DFT results

ωB97M-V//ωB97X-D3(BJ) predicts that the gas-phase dissociation tBuBr⁻ (in loosely held pieces) → tBu + Br⁻ (parent molecule: tert-butyl bromide) (remark: not checked against measurements) has a ΔE_diss(0 K) of 0.28 eV.
ωB97M-V//ωB97X-D3(BJ) predicts that the gas-phase dissociation HfF4(NMe3)⁻ → HfF3(NMe3) + F⁻ (remark: not checked against measurements; the ion is at best metastable; a dipole-bound anion wouldn't show in this basis) has a ΔE_diss(0 K) of 3.32 eV.